Calculated properties

Nb4ZrB6 [Cmmm] / r²SCAN / E_f -0.89 eV atom⁻¹